HfSnSSe3 (P3m1, No. 156), (0001) biaxial strain, ε = -3% / PBE+D3(BJ) / lattice constant a: 3.630 Å / lattice constant c: 12.25 Å / density: 6.727 g/cm³ / mean distance to the nearest neighbour: 2.624 Å / shortest distance from S to its first shell of neighbours: 2.529 Å / longest distance from S to its first shell of neighbours: 2.529 Å
ordered Cd0.5Zn0.5Al2O4 (Cm, No. 8), +2.25% shear, axes [010] and [100] / GGA-PBEsol / mean distance to the nearest neighbour: 1.912 Å / shortest distance from Zn to its first shell of neighbours: 1.945 Å / longest distance from Zn to its first shell of neighbours: 1.993 Å
potassium dichloroargentate (P-3m1, No. 164) / DFT-LDA / energy of formation: -1.37 eV/atom
Mg2CrSeO8 (Amm2, No. 38) / GGA-PBEsol (remark: doubtful) / hole mass (harmonic mean over directions): 2.064 m_e
ordered Sc0.5In0.5N (P4/mmm, No. 123), +1% [001] uniaxial strain / HSEsol / calculated band gap: 1.69 eV
yttrium oxide (Pbcn, No. 60) / r²SCAN (remark: doubtful) / hole mass (harmonic mean over directions): 1.845 m_e
MgCdAl4O8 (F-43m) / MACE-MPA-0 (machine-learned potential) / lowest optical phonon at the zone centre (negative if imaginary): 159.0 cm⁻¹
TaWMoP3 (P-6m2, No. 187), P-6m2 chemical order, 14% hetero-pairs / SevenNet-l3i5 (machine-learned potential) / volume: 15.1 Å³/atom